Vacancy-mediated migration of Pt in N1 V1 in P-6m2 (at a V lattice site with a paired V vacancy, rich limits bounded by the pure elements or by spontaneously forming vacancies, no competing compounds included) was studied in r2SCAN meta-GGA (remark: this method missed its lab check; a structure wasn't relaxed in its final electronic state; diffusion in real samples may be far faster), where its activation energy for diffusion including vacancy formation in the vanadium-rich limit equals 6.54 eV and its activation energy for diffusion including vacancy formation in the nitrogen-rich limit equals 3.83 eV.
Vacancy-mediated migration of Na in Al1 C1 V2 in P6_3/mmc (substitutional on the Al site, paired with V_Al) was studied in RPBE on r2SCAN geometries (remark: the same calculation in r2SCAN missed its lab check; diffusion in real samples may be far faster), where its activation energy of diffusion with equilibrium vacancies, referenced to bulk Al equals 3.46 eV.
Within RPBE on r2SCAN geometries, Rh migration by the vacancy mechanism in Ti3SiC2 in P63/mmc (on Si's site, paired with a vacancy of Si) (remark: the same calculation in r2SCAN missed its lab check; a lower path may be missing; diffusion in real samples may be far faster) is found to have an activation energy of diffusion with equilibrium vacancies, referenced to bulk Si of 2.72 eV.
Vacancy-mediated migration of Cr in Al3 Ru2 in I4/mmm (Ru-substitutional, in a pair with V_Ru, rich limits at Δμ_i = 0 or zero vacancy formation energy, whichever is reached first, without other compounds) was studied in r2SCAN meta-GGA (remark: this method missed its lab check; an upper bound; diffusion in real samples may be far faster), where its activation energy for diffusion including vacancy formation in the ruthenium-rich limit equals 5.71 eV and its activation energy for diffusion including vacancy formation in the aluminum-rich limit equals 3.80 eV.
Within PBEsol on r2SCAN geometries, Ag migration by the vacancy mechanism in AuAl2 in Fm-3m (on Al's site, paired with a vacancy of Al, rich limits set by the pure elements or spontaneous vacancies, ignoring other compounds) (remark: the same calculation in r2SCAN missed its lab check; diffusion in real samples may be far faster) is found to have an activation energy for diffusion including vacancy formation in the gold-rich limit of 2.10 eV and an activation energy for diffusion including vacancy formation in the aluminum-rich limit of 2.78 eV.
Mo migration by the vacancy mechanism in Nb4N3 in I4/mmm (on Nb's site, paired with a vacancy of Nb, rich limits set by the pure elements or spontaneous vacancies, ignoring other compounds) was studied in r2SCAN meta-GGA (remark: this method missed its lab check; diffusion in real samples may be far faster), where its activation energy for diffusion including vacancy formation in the niobium-rich limit equals 5.16 eV and its activation energy for diffusion including vacancy formation in the nitrogen-rich limit equals 3.53 eV.
Vacancy-mediated migration of In in Al1 Mo3 in Pm-3n (Mo-substitutional, in a pair with V_Mo, rich limits at Δμ_i = 0 or zero vacancy formation energy, whichever is reached first, without other compounds) was studied in r2SCAN meta-GGA (remark: this method missed its lab check; an upper bound; diffusion in real samples may be far faster), where its activation energy for diffusion including vacancy formation in the molybdenum-rich limit equals 5.86 eV and its activation energy for diffusion including vacancy formation in the aluminum-rich limit equals 5.52 eV.
Within PBEsol on r2SCAN geometries, vacancy-mediated migration of Os in C1 W2 in P-31m (W-substitutional, in a pair with V_W, rich limits at Δμ_i = 0 or zero vacancy formation energy, whichever is reached first, without other compounds) (remark: the same calculation in r2SCAN missed its lab check; diffusion in real samples may be far faster) is found to have an activation energy for diffusion including vacancy formation in the tungsten-rich limit of 4.39 eV and an activation energy for diffusion including vacancy formation in the carbon-rich limit of 4.28 eV.